Simulation summary

| compound | system | functional | remark | thermochemical threshold energy at 0 K [eV] |
|---|---|---|---|---|
| gas-phase ion-pair dissociation e⁻ + GeH(OH) → Ge(OH)⁺ + H⁻ + e⁻ | - | r2SCAN-D4//ωB97X-D3(BJ) | not checked against measurements | 9.09 |
| AlCl3⁻ formation through loss of neutral H2O in DEA to gaseous AlCl3(OH2) | - | ωB97M-V//ωB97X-D3(BJ) | not checked against measurements | -0.12 |
| gas-phase ion-pair dissociation e⁻ + TaCl<sub>5</sub>(C<sub>2</sub>H<sub>4</sub>) → TaCl<sub>4</sub>(C<sub>2</sub>H<sub>4</sub>)⁺ + Cl⁻ + e⁻ | - | r2SCAN-D4//ωB97X-D3(BJ) | not checked against measurements | 7.02 |
| the gas-phase dissociative ionization e⁻ + HfH3(SH) → HfH3 + SH⁺ + 2 e⁻ | - | ωB97M-V//ωB97X-D3(BJ) | not checked against measurements | 14.72 |
| gas-phase DEA reaction ClOF + e⁻ → ClF + O⁻ | - | r2SCAN-D4//ωB97X-D3(BJ) | not checked against measurements | 0.55 |
| reaction RuHCl3(g) + e⁻ → RuCl3⁺(g) + H⁻(g) + e⁻ | - | CCSD(T)//ωB97X-D3(BJ) | not checked against measurements; some of this molecule's thresholds have a large triples correction; a ground state's spin is unsure | 11.17 |
| gas-phase dissociative electron attachment e⁻ + AlMe3(C2H4) → AlMe2(C2H4)⁻ + CH3 | - | PBE0-D3(BJ)//ωB97X-D3(BJ) | not checked against measurements | 1.35 |
| the gas-phase dissociative ionization e⁻ + SiH2BrI → SiHBrI⁺ + H + 2 e⁻ | - | r2SCAN-D4//ωB97X-D3(BJ) | not checked against measurements | 11.13 |
| the gas-phase dissociative ionization e⁻ + TMDSO → CH3SiHOSiH(CH3)2⁺ (rearranged) + CH3 + 2 e⁻ | parent molecule: 1,1,3,3-tetramethyldisiloxane | B2GP-PLYP-D3(BJ)//ωB97X-D3(BJ) | not checked against measurements | 10.06 |
| the gas-phase dissociative ionization e⁻ + SiFClBrI → SiFClBr + I⁺ + 2 e⁻ | - | r2SCAN-D4//ωB97X-D3(BJ) | not checked against measurements | 13.42 |
| the gas-phase dissociative ionization e⁻ + SnMe3(OCH2CF3) → SnMe3 + OCH2CF3⁺ (rearranged) + 2 e⁻ | - | PBE0-D3(BJ)//ωB97X-D3(BJ) | not checked against measurements | 11.51 |
| the gas-phase dissociative electron attachment e⁻ + GaCl2(NMe2) → GaCl(NMe2) + Cl⁻ | - | r2SCAN-D4//ωB97X-D3(BJ) | not checked against measurements | 0.73 |